* chalcopyrite copper gallium disulfide: DFT-PBE magnetic moment 0.0 μB per atom